First-principles data

Crystal	System	Functional	Remark	Result
2×1-reconstructed Si(100) with both atoms of each dimer terminated by one Cl apiece	reaction Cl* + MoOCl4 → MoOCl5* (bound by one of its O in the place of that Cl), slab cell with a surface area of 1.18 nm²	optB88-vdW//r2SCAN+rVV10	not checked against measurements	reaction energy to the adsorbed products, relative to the separated reactants -0.25 eV
bare Ru(0001)	reaction HfCl4 → HfCl3* + Cl* at a full inhibitor layer of imidazole (bound by imidazole → C3H3N2* + ½ H2; 4.4 per nm²), 1.57 nm² cell	r2SCAN+rVV10	not checked against measurements; the inhibitors move aside, over an unknown barrier	reaction energy to the adsorbed products, relative to the separated reactants -1.07 eV
Cu(100) bearing 0.5 ML of fourfold-hollow Cl in a centred (2×2) arrangement	reaction Cl* + MoO2Cl2 → MoO2Cl3* (bound by one of its O in the place of that Cl), slab cell with a surface area of 1.01 nm²	r2SCAN+rVV10	not checked against measurements; the product is barely a minimum	reaction energy to the adsorbed products, relative to the separated reactants 0.37 eV
bare TiN(100)	reaction C2H6ClSi* → CH3* + CH3ClSi* at a full inhibitor layer of dichlorodimethylsilane (bound by SiMe2Cl2 → SiC2H6Cl* + Cl*; 1.7 per nm²), 1.78 nm² cell	RPBE//r2SCAN+rVV10	r2SCAN+rVV10 missed its lab check on layers' densities and losses; the products may lie far above their lowest places	reaction energy excluding product desorption 1.60 eV
bare C54 TiSi2(001) surface	reaction C6H6N* + H2O → aniline + OH* at a full inhibitor layer of aniline (bound by aniline → C6H6N* + H*; 4.5 per nm²), slab cell with a surface area of 1.57 nm²	RPBE//r2SCAN+rVV10	r2SCAN+rVV10 missed its lab check on layers' densities and losses; the slab has a lower form	reaction energy to the adsorbed products, relative to the separated reactants -0.01 eV; energy of the separated products relative to the separated reactants -0.55 eV; product desorption energy -0.54 eV
amorphous HfO2 with 6.7 OH per nm²	reaction O-H* + HfCl4 → O-HfCl3* + HCl at a full inhibitor layer of 1,2-ethanedithiol (bound by ethanedithiol + OH* → C2H5S2* + H2O; 3.3 per nm²), less one molecule per cell,, 1.19 nm² cell	rev-vdW-DF2//r2SCAN+rVV10	not checked against measurements; one patch of a glass that a learned potential made	energy of the separated products relative to the separated reactants -0.47 eV
amorphous Al2O3 with 7.2 OH per nm²	reaction O-[C10H23Si]* + MoO2Cl2 → O-MoOCl2(O[C10H23Si])* at a full inhibitor layer of (dimethylamino)dimethyl(octyl)silane (bound by SiMe2(nOct)(NMe2) + H* → SiC10H23* + C2H7N; 2.7 per nm²), 1.11 nm² cell	r2SCAN+rVV10	not checked against measurements; one patch of a glass that a learned potential made; the slab has a lower form	reaction energy to the adsorbed products, relative to the separated reactants -0.94 eV
amorphous SiO2 with 4.1 OH per nm²	reaction Mo(MeCp)(CO)2(NO) → Mo(MeCp)(CO)(NO)* + CO (Mo(MeCp)(CO)2(NO) = dicarbonyl(methylcyclopentadienyl)(nitrosyl)molybdenum) at a full inhibitor layer of (dimethylamino)trimethylsilane (bound by SiMe3(NMe2) + H* → SiC3H9* + C2H7N; 2.8 per nm²), less one molecule per cell,, 1.45 nm² cell	rev-vdW-DF2//r2SCAN+rVV10	not checked against measurements; one patch of a glass that a learned potential made; the slab has a lower form	reaction energy to the adsorbed products, relative to the separated reactants 1.11 eV; energy of the separated products relative to the separated reactants 1.27 eV
Cu2O(100) with 5.6 bridging OH per nm² (a model of copper's native oxide), carrying the product of O-H* + Ru(acac)2(CO)2 → O-Ru(acac)(CO)2* + Hacac	reaction Ru(acac)(CO)2* + H2 → RuH(CO)2* + Hacac, slab cell with a surface area of 1.43 nm²	HSE06-D3(BJ)//r2SCAN+rVV10	not checked against measurements; the precursor's own reaction is doubtful; the reference surface relaxed to a lower form; the surface rearranged as it relaxed	reaction energy to the adsorbed products, relative to the separated reactants -1.24 eV; energy of the separated products relative to the separated reactants 0.43 eV; annealed-surface reaction energy, separated reactants to separated products 0.29 eV; product desorption energy 1.68 eV
wurtzite-type CoO(0001) surface with a bridging OH coverage of 5.7 nm⁻² (model of the native oxide of Co)	reaction MoO2Br2 → MoO2Br* + Br* (with one of the surface's O pulled off it and onto the Mo in the product's settled form), slab cell with a surface area of 1.40 nm²	HSE06-D3(BJ)//r2SCAN+rVV10	not checked against measurements; other bonds change too	reaction energy before product desorption, relative to the separated reactants, with the surface annealed -3.41 eV
clean tungsten (110) surface	reaction Mo(cht)(CO)3 → Mo(cht)(CO)2* + CO* (Mo(cht)(CO)3 = tricarbonyl(cycloheptatriene)molybdenum) at a full inhibitor layer of ethanol (bound by EtOH → C2H5O* + ½ H2; 6.7 per nm²), slab cell with a surface area of 1.48 nm²	r2SCAN+rVV10	not checked against measurements; a spectator ligand has slipped on or left its metal; other bonds change too; the inhibitors move aside, over an unknown barrier	reaction energy to the adsorbed products, relative to the separated reactants 0.66 eV
4H-SiC(0001), with one OH on each top Si atom	reaction O-H* + Hf(MeCp)2Me(OMe) → O-Hf(MeCp)2Me* + MeOH (Hf(MeCp)2Me(OMe) = methoxo(methyl)bis(methylcyclopentadienyl)hafnium), 0.98 nm² cell	r2SCAN+rVV10	not checked against measurements; on the hexagonally stacked one of this polytype's two terraces	energy of the separated products relative to the separated reactants 0.70 eV
(2×1)-O/Mo(110) with 1/2 ML of O at 3-fold sites	reaction Ru(EtCp)2 → C14H17Ru* + H* (by C-H scission, on the surface's metal atoms; Ru(EtCp)2 = bis(ethylcyclopentadienyl)ruthenium) at a full inhibitor layer of (dimethylamino)trimethylsilane (bound by SiMe3(NMe2) → SiC3H9* + C2H6N*; 1.1 per nm²), slab cell with a surface area of 1.82 nm²	r2SCAN+rVV10	not checked against measurements; the inhibitors move aside, over an unknown barrier	reaction energy to the adsorbed products, relative to the separated reactants 0.00 eV
hydroxylated wurtzite ZnO(0001), with 5.6 bridging OH per nm²	reaction O-H* + HfCl4 → O-HfCl3* + HCl at a full inhibitor layer of (dimethylamino)trimethylsilane (bound by SiMe3(NMe2) + H* → SiC3H9* + C2H7N; 2.8 per nm²), less one molecule per cell,, 1.44 nm² cell	optB88-vdW//r2SCAN+rVV10	not checked against measurements; the polar slab has an unscreened field	energy of the separated products relative to the separated reactants -2.05 eV
GaN(0001), with OH on three in four of the top Ga atoms and H2O on the rest	reaction O-H* + MoO2Cl2 → O-MoO2Cl* + HCl, 1.05 nm² cell	ωB97M-V//r2SCAN+rVV10	not checked against measurements; other bonds change too; the polar slab has an unscreened field; the slab has a lower form	reaction energy to the adsorbed products, relative to the separated reactants -0.58 eV; energy of the separated products relative to the separated reactants -0.19 eV; product desorption energy 0.38 eV
Si0.5Ge0.5(100), with OH on each dimer's Si and H on its Ge, on alternate sides of the row	reaction Ge-H* + Ru(EtCp)2 → Ge-Ru(EtCp)* + EtCpH (Ru(EtCp)2 = bis(ethylcyclopentadienyl)ruthenium), 1.22 nm² cell	HSE06-D3(BJ)//r2SCAN+rVV10	not checked against measurements; one random arrangement of the alloy	reaction energy to the adsorbed products, relative to the separated reactants -0.24 eV; energy of the separated products relative to the separated reactants 1.51 eV; product desorption energy 1.75 eV
amorphous Si3N4 with 4.3 NH2 and 4.3 NH per nm², carrying the product of CoCp(CO)2 → Co(C5H5)(CO)* + CO	reaction Co(C5H5)(CO)* + H2 → CoH(C5H5)(CO)* + H* (with that H on an atom that held the fragment), slab cell with a surface area of 1.16 nm²	HSE06-D3(BJ)//r2SCAN+rVV10	not checked against measurements; its edge-sharing tetrahedra may be unusually reactive; one patch of a glass that a learned potential made; other bonds change too; the path runs on past a lower product; the precursor's own reaction is doubtful; the slab has a lower form	reaction energy to the adsorbed products, relative to the separated reactants 0.22 eV
amorphous WO3 with 4.1 OH/nm² (model of the native oxide on W)	reaction MoCl5 → MoCl4* + Cl* at a full inhibitor layer of acetic acid (bound by AcOH + OH* → C2H3O2* + H2O; 3.4 per nm²), less one molecule per cell,, slab cell with a surface area of 1.46 nm²	r2SCAN+rVV10	not checked against measurements; one patch of a glass that a learned potential made	reaction energy to the adsorbed products, relative to the separated reactants -1.28 eV